Computed values

With rev-vdW-DF2, we obtain for surface-bound CH₃CCHC(CH₃)O on silicon-terminated CoSi₂(111) an adsorbate net charge from Bader charge analysis of -1.54 e, a ΔΦ upon adsorption (1 adsorbate per 1.12 nm²) of -0.45 eV and a highest-frequency harmonic mode of the adsorbate of 3037 1/cm.
With r2SCAN+rVV10, we obtain for AlMe2Cl adsorbed on amorphous SiO2 with 4.1 Si-CH3 per nm² (non-dissociative adsorption, θ = 0.69 nm⁻²) (remark: one small patch, and a learned potential made the glass) a Q_Bader(adsorbate), net of 0.02 e and a vacuum level shift upon adsorption of 0.81 eV.
Calculations on SiMe3(OH) adsorbed on bare cubic TaN(100), distorted (non-dissociative adsorption, θ = 0.65 nm⁻²) with r2SCAN+rVV10 (remark: the thin slab distorts; the surface is metastable, as it has a lower form; at best metastable, as a reacted form is lower in r2SCAN+rVV10) yield a Q_Bader(adsorbate), net of -0.03 e and a Φ(with adsorbate) − Φ(without adsorbate) of -0.64 eV.
Calculations on SiBr2I adsorbed on Si-terminated ZrSi2(021) (axes c < a < b) with rev-vdW-DF2 yield an adsorbate net charge from Bader charge analysis of -0.59 e, a ΔΦ upon adsorption (1 adsorbate per 0.92 nm²) of -0.42 eV and a highest-frequency harmonic mode of the adsorbate of 420 1/cm.
With r2SCAN+rVV10, we obtain for butane adsorbed on hydroxylated α-Al2O3(0001), with 15.3 bridging OH per nm² (coverage 0.73 per nm², intact) a Q_Bader(adsorbate), net of 0.00 e and a vacuum level shift upon adsorption of 0.02 eV.
Calculations on CH₂OH on Al-terminated γ-TiAl(110) with rev-vdW-DF2 yield an adsorbate net charge from Bader charge analysis of -0.86 e, a ΔΦ upon adsorption (1 adsorbate per 1.37 nm²) of -0.41 eV and a highest-frequency harmonic mode of the adsorbate of 3604 1/cm.
Calculations on 1,2,4-triazole adsorbed on Co(0001), with a full layer of H in fcc hollows (non-dissociative adsorption, θ = 1.19 nm⁻²) with r2SCAN+rVV10 yield a Q_Bader(adsorbate), net of 0.00 e, a Φ(with adsorbate) − Φ(without adsorbate) of -0.07 eV and an adsorbate magnetic moment, Hirshfeld spin analysis, magnitude of 0.00 Bohr magnetons.
Calculations on Ru(dmbd) adsorbed on Ru(10-15) (dmbd: 2,3-dimethylbutadiene) with rev-vdW-DF2 yield an adsorbate net charge from Bader charge analysis of -0.26 e, a ΔΦ upon adsorption (1 adsorbate per 1.35 nm²) of -0.71 eV and a highest-frequency harmonic mode of the adsorbate of 3050 1/cm.
With rev-vdW-DF2, we obtain for MoO(OH)Br2 adsorbed on Si-terminated hexagonal MoSi2(10-11) an adsorbate net charge from Bader charge analysis of -1.79 e, a ΔΦ upon adsorption (1 adsorbate per 1.07 nm²) of 0.25 eV and a highest-frequency harmonic mode of the adsorbate of 3469 1/cm.
With r2SCAN+rVV10, we obtain for H₂S on an unpassivated Ge(100) wafer surface, p(2×2) with buckled dimers (non-dissociative adsorption, θ = 0.78 nm⁻²) a Q_Bader(adsorbate), net of 0.13 e and a vacuum level shift upon adsorption of -0.37 eV.
With rev-vdW-DF2, we obtain for Ti(cyclo[CCHCHCHCHCH])(C6H6) adsorbed on N/Ti-terminated TiN(100) an adsorbate net charge from Bader charge analysis of -0.13 e, a ΔΦ upon adsorption (1 adsorbate per 1.34 nm²) of 0.09 eV and a highest-frequency harmonic mode of the adsorbate of 3117 1/cm.
Calculations on adsorbed AlI₂ on Mo(321) with rev-vdW-DF2 (remark: a bond is so stretched that an adsorbate may be little more than its pieces; some starts fell apart, so it may be short-lived) yield an adsorbate net charge from Bader charge analysis of -0.17 e, a ΔΦ upon adsorption (1 adsorbate per 1.67 nm²) of 0.23 eV and a highest-frequency harmonic mode of the adsorbate of 399 1/cm.
Calculations on MeOH adsorbed on hydroxylated monoclinic ZrO2(-111), with 4.5 bridging OH per nm² (non-dissociative adsorption, θ = 0.75 nm⁻²) with r2SCAN+rVV10 (remark: a bond of the surface opens) yield a Q_Bader(adsorbate), net of -0.01 e and a vacuum level shift upon adsorption of -0.17 eV.
Calculations on SiMe3(NHSiMe3) adsorbed on W(110), with half a layer of O in threefold hollows (2×1) (coverage 0.88 per nm², intact) with r2SCAN+rVV10 yield a Q_Bader(adsorbate), net of 0.01 e and a Φ(with adsorbate) − Φ(without adsorbate) of -0.34 eV.
With rev-vdW-DF2, we obtain for CCHCHCCHCHCH2CO adsorbed on Rh(211) an adsorbate net charge from Bader charge analysis of -0.96 e, a ΔΦ upon adsorption (1 adsorbate per 1.07 nm²) of -0.65 eV and a highest-frequency harmonic mode of the adsorbate of 3038 1/cm.
Calculations on atomic F adsorbed on bare NiSi(010), in the setting Pnma, whose b is the shortest axis (surface concentration 0.89E14 cm-2) with r2SCAN+rVV10 (remark: the thin slab distorts; the surface is metastable, as it has a lower form) yield a Q_Bader(adsorbate), net of -0.89 e, a Φ(with adsorbate) − Φ(without adsorbate) of 0.16 eV and an adsorbate magnetic moment, Hirshfeld spin analysis, magnitude of 0.00 Bohr magnetons.
With rev-vdW-DF2, we obtain for SiI adsorbed on Ru/Si-terminated CsCl-type RuSi(110) an adsorbate net charge from Bader charge analysis of 0.43 e, a ΔΦ upon adsorption (1 adsorbate per 0.97 nm²) of -0.21 eV and a highest-frequency harmonic mode of the adsorbate of 479 1/cm.
Calculations on HfI₄ on the diamond (100) (2×1) reconstructed surface with each dimer atom capped by one H (non-dissociative adsorption, θ = 0.99 nm⁻²) with r2SCAN+rVV10 yield a Q_Bader(adsorbate), net of 0.02 e and a vacuum level shift upon adsorption of 0.00 eV.
With rev-vdW-DF2, we obtain for c-CCCH₂CH₂CCCH₂CH₂/Ir(211) an adsorbate net charge from Bader charge analysis of -0.58 e, a ΔΦ upon adsorption (1 adsorbate per 1.09 nm²) of -0.87 eV and a highest-frequency harmonic mode of the adsorbate of 2990 1/cm.
Calculations on TiCl₄ on chlorine-terminated monoclinic HfO₂(1̄11) with terminal and bridging Cl densities of 2.3 and 6.9 per nm² (non-dissociative adsorption, θ = 0.76 nm⁻²) with r2SCAN+rVV10 yield a Q_Bader(adsorbate), net of 0.01 e and a vacuum level shift upon adsorption of -0.06 eV.
With rev-vdW-DF2, we obtain for SiHCl₃ adsorbed on the O-precovered (7.7 nm⁻²), Co/Si-terminated CoSi(100) surface (periodic surface cell of 1.17 square nanometres) (remark: the surface itself rearranges; the layer rearranges into a lower form than its reference; an adsorbed state may be short-lived; it may split as it lands; the layer has a lower arrangement that the search missed) an adsorbate net charge from Bader charge analysis of 0.08 e, a change in surface work function after adsorption of -0.49 eV and a highest-frequency harmonic mode of the adsorbate of 2239 1/cm.
Calculations on CH₃NCC(CH₂)O on Ni-terminated δ-Ni₂Si(100), axes b < a < c with rev-vdW-DF2 yield an adsorbate net charge from Bader charge analysis of -1.60 e, a ΔΦ upon adsorption (1 adsorbate per 1.05 nm²) of -0.62 eV and a highest-frequency harmonic mode of the adsorbate of 3144 1/cm.
With r2SCAN+rVV10, we obtain for Mo(CO)₆ adsorbate on β-phase Si₃N₄(0001) with 6.0 F and 6.0 NH per nm² (non-dissociative adsorption, θ = 0.67 nm⁻²) a Q_Bader(adsorbate), net of 0.01 e and a vacuum level shift upon adsorption of -0.10 eV.
Calculations on PCl₃ on Si(100)-(2×1) where every dimer carries one OH on one atom and one H on the other, the OH always on the same side of the row (non-dissociative adsorption, θ = 0.85 nm⁻²) with r2SCAN+rVV10 (remark: at best metastable, as a reacted form is lower in r2SCAN+rVV10) yield a Q_Bader(adsorbate), net of -0.01 e and a vacuum level shift upon adsorption of 0.24 eV.
With r2SCAN+rVV10, we obtain for GaMe3 adsorbed on amorphous InGaZnO4 with 6.9 OH per nm² (non-dissociative adsorption, θ = 0.86 nm⁻²) (remark: one small patch, and a learned potential made the glass; the surface is metastable, as it has a lower form; at best metastable, as a reacted form is lower in r2SCAN+rVV10) a Q_Bader(adsorbate), net of -0.03 e and a vacuum level shift upon adsorption of 0.34 eV.
With r2SCAN+rVV10, we obtain for N₂H₄-adsorbed hydroxylated bixbyite Y₂O₃ (111) surface, 3.1 bridging OH groups/nm² (non-dissociative adsorption, θ = 0.52 nm⁻²) a Q_Bader(adsorbate), net of 0.01 e and a vacuum level shift upon adsorption of -0.34 eV.
Calculations on MeOH adsorbed on bare monoclinic WO3(001) (coverage 0.92 per nm², intact) with r2SCAN+rVV10 yield a Q_Bader(adsorbate), net of 0.08 e and a vacuum level shift upon adsorption of -0.62 eV.
Calculations on Ir(C2H4)Cp adsorbed on Si-terminated IrSi(011) (axes b < a < c) with rev-vdW-DF2 yield an adsorbate net charge from Bader charge analysis of 0.01 e, a ΔΦ upon adsorption (1 adsorbate per 1.57 nm²) of -1.07 eV and a highest-frequency harmonic mode of the adsorbate of 3156 1/cm.
With rev-vdW-DF2, we obtain for Al(Me-amd)Cl adsorbed on Al/Ir-terminated IrAl(110) (Me-amd: N,N'-dimethylacetamidinate) an adsorbate net charge from Bader charge analysis of 0.53 e, a ΔΦ upon adsorption (1 adsorbate per 1.02 nm²) of -0.95 eV and a highest-frequency harmonic mode of the adsorbate of 3058 1/cm.
With rev-vdW-DF2, we obtain for Al(iPr-amd)(CH3) adsorbed on Al-terminated θ-CuAl2(001) (iPr-amd: N,N'-diisopropylacetamidinate) an adsorbate net charge from Bader charge analysis of -1.13 e, a ΔΦ upon adsorption (1 adsorbate per 1.83 nm²) of -0.59 eV and a highest-frequency harmonic mode of the adsorbate of 3047 1/cm.
With r2SCAN+rVV10, we obtain for HF on free-standing monolayer MoS₂ with 1/16 of the top-layer S atoms removed (non-dissociative adsorption, θ = 0.72 nm⁻²) a Q_Bader(adsorbate), net of -0.07 e and a vacuum level shift upon adsorption of 0.32 eV.
Calculations on SiCl₄ on the clean TiO₂-terminated tetragonal SrTiO₃(001) surface (non-dissociative adsorption, θ = 0.83 nm⁻²) with r2SCAN+rVV10 (remark: the real surface's reconstruction is left out; at best metastable, as a reacted form is lower in r2SCAN+rVV10) yield a Q_Bader(adsorbate), net of 0.12 e and a vacuum level shift upon adsorption of 0.92 eV.